First-principles data

Task: estimate the r2SCAN+rVV10 result for the reaction SbH2* → SbH* + H* (decomposition of an adsorbed fragment; the group's H moves to a surface Si atom that is three or more bonds from its site, and its Sb atom bonds to a surface Ge atom that is two bonds from its site) at the two atoms of one dimer (Si-SbH2 and Si-H) on otherwise clean Si0.5Ge0.5(001)-(2×1) strained to the Si lattice constant (−2.0%) (slab model with a 2.36 nm² lateral cell) (remark: a bare dimer is flat rather than buckled in some state; a state with two lone dangling bonds may have a lower, spin-polarized form; one random arrangement of the alloy).
Answer: zero-point correction to the reaction energy 0.05 eV

Task: estimate the RPBE on rescaled r2SCAN geometries result for Ar trapped at a vacancy in Pt [Fm-3m] (vacancies in equilibrium, under 1 bar of Ar, if no compound forms) (remark: not checked against measurements; run without spin, though r2SCAN would give the crystal moments).
Answer: log10 of the solubility in Ar atoms per host atom (100 °C) -87.6, log10 of the solubility in Ar atoms per host atom (400 °C) -51.6 and log10 of the solubility in Ar atoms per host atom (800 °C) -34.9

Task: estimate the one-shot HSE06 on r2SCAN+rVV10 orbitals and geometries result for anatase TiO2 (101) (bulk I41/amd, free-standing slab, 6 cation layers) ((2×1) slab cell, clean, 2 Nd-for-Ti substitution and 1 V_O per 39 Å² surface unit cell, dopants at the slab centre) (remark: not checked against measurements; the k-mesh can miss a band edge; 4f levels left out).
Answer: ionisation energy (face with the higher vacuum level) 8.41 eV and ionisation energy (face with the lower vacuum level) 7.94 eV

Task: estimate the LDA on PBEsol geometries result for randomly located boron interstitial defects (B_i) in ruthenium monoaluminide [Pm-3m, No. 221] (concentration of 6.1 per 100 host sites).
Answer: density of states at the Fermi level 0.61 states/(eV atom)